compound & space group & system & functional & remark & result \\
\hline
GeSe & F-43m, no. 216 & - & DFT-LDA & - & relative energy E_rel (reference: Pmma structure) 228.2 meV/atom \\
AgCdGaTe2Se & Cc, no. 9 & -3% biaxial strain in the (100) plane & DFT (r2SCAN) & - & mean atomic volume 29 Å³ per atom \\
C10H10Cl4N2Pt & C2/m, no. 12 & at 1.5 GPa & rVV10 & - & min. optical phonon freq. at Γ (imag. as negative) 53.35 cm^-1 \\
CuIn3As2Se2 & P-4m2, no. 115 & - & PET-MAD-S 1.6 (machine-learned potential) & - & mean atomic volume 26 Å³ per atom \\
HfTaCr2C4 & R-3m, no. 166 & - & DFT (r2SCAN) & doubtful & ΔEf -0.4 eV/atom \\
In2Se & P-3m1, no. 164 & - & optPBE-vdW & - & mean atomic volume 30 Å³ per atom \\
wurtzite-kesterite Ag2ZnSiS4 & - & -1.5% uniaxial strain along [010] & DFT (r2SCAN) & - & me* 0.22 m_e \\
α-CF4 & - & at 2 GPa & HSE06+BSE & - & ground-state direct-exciton binding energy 3.377 eV; optical gap (lowest bright exciton) 9.933 eV; refractive index at λ = 589 nm from the Bethe–Salpeter equation 1.380 \\